DFT results

## ordered In0.25Ga0.75As (space group P-43m)
DFT (LDA) results
mean atomic volume: 23.8 Å³ per atom

## CuLaOSe (space group P4/nmm), +2% biaxial strain in the (110) plane
BLYP results
E_strain: 4.756 meV atom⁻¹
average in-plane stress (tensile positive): 1.970 GPa

## TiSnCa2O6 (space group Pmm2)
DFT-PBE results
bulk elastic modulus: 93 GPa

## Sc2InAlN4 (space group C2/m)
DFT-PBE results
shortest Sc nearest-neighbour distance: 2.179 Å
maximum distance from Sc to its first-shell neighbors: 2.333 Å

## CoAuCu2Sn4 (space group P2/m)
DFT-PBEsol results
E_f: -0.10 eV atom⁻¹

## wurtzite CdTe (space group P63mc)
Stillinger-Weber (force field) results
energy relative to zinc blende: 0.00 meV atom⁻¹

## α-NaFeO2-type BiKS2
DFT-PBE results
static dielectric constant ε0: 43.0

## ZnNi3Na4F12 (space group Im-3m)
DFT (r2SCAN) results
net spin moment: 0.10 μ_B/atom